DFT results

According to r²SCAN on HSE06 geometries, Y on Hf's site next to interstitial Li in monoclinic HfO2 (space group P21/c) (charge +1, spin 1/2, about C1 symmetry) (remark: a lower, rearranged state exists) has a spin population summed over all Hf atoms of -0.05 electrons, a spin population summed over all Li atoms of 0.00 electrons, a spin population summed over all O atoms of 1.05 electrons and a spin population summed over all Y atoms of -0.01 electrons.